Calculated properties

compound	symmetry	system	functional	remark	result
Hf2SnS6	P-31m	-	PET-OMat-S+D3(BJ) (machine-learned potential)	without LO-TO splitting	maximum zone-center phonon frequency (no LO-TO splitting) 334 cm^-1
SnGe14C	P3m1	-	hybrid DFT (HSE06)	-	average DOS within approximately ±0.4 eV of the Fermi level 0.047 states/eV per atom
PdNi2Sn	P4/mmm	Cd_{Pd}, substitution level 1/8	HISS	doubtful: the average over energy may be far from the value at the Fermi level itself, and can even change the other way	average DOS within approximately ±0.4 eV of the Fermi level 0.238 states/eV per atom
Co2Al5	P63/mmc	W_{Co} (12-fold site), substitution level 1/8	DFT (r2SCAN)	-	average DOS within approximately ±0.4 eV of the Fermi level 0.359 states/eV per atom
CuPbF6	P-1	neutral Vac_{Pb}, 32-atom simulation cell	r2SCAN0	doubtful	calculated largest Eg near the Fermi energy 2.708 eV
BaPtMnGa	Cm	-	hybrid DFT (HSE06)	-	net magnetization 1.0 μB/atom
Sc5CN4	I4/m	-	DFT-PBEsol	-	lowest optical phonon frequency at Γ (imaginary shown as negative) 262.3 cm^-1
W3VS6Se2	Imm2	neutral Se_{W} (next to 6 S), 24-site supercell, all Δμ = 0 relative to the elemental phases	DFT (LDA)	doubtful: it includes the strain energy of another functional's geometry	formation energy 5.1 eV
CePd2Al2In6	C2/m	-	DFT-PBEsol	-	spin polarization near EF 51.96 %; maximum local spin moment 0.836 Bohr magnetons; mixing energy relative to CePd2Al8 and CePd2In8 in the C2/m structure 19.50 meV per atom
(11-20)-oriented InBP2 surface	P3m1	film thickness 7.2 Å	DFT-PBEsol	-	calculated minimum direct band gap 0.913 eV
(11-20)-oriented NbAu2 surface	P6/mmm	film thickness 4.6 Å	DFT-PBEsol	-	average DOS within approximately ±0.2 eV of the Fermi level 1.251 states/eV per atom
GdNbO4	I41/a	(001) surface, 8.3 Å film	HSEsol	-	conduction band minimum below the vacuum level 3.0 eV
Sr2AuZn3	Fmmm	neutral Sr_{i}, 36-atom simulation cell	DFT-PBEsol	-	average DOS within approximately ±0.4 eV of the Fermi level 0.620 states/eV per atom
NaAgZnSnS4	I-4	-	DFT-PBEsol	-	cell volume per atom 23 Å3/atom
LiCaAs	Pnma	(001) surface, 15.7 Å film	DFT (r2SCAN)	-	ionization energy 2.7 eV
HgPbGe4Se4Te2	Cm	-	MACE-MPA-0 (machine-learned potential)	doubtful: the cell and its end members may not have kept one structure	mixing energy relative to PbGe2Se2Te and HgGe2Se2Te in the P3m1 structure 2.329 meV per atom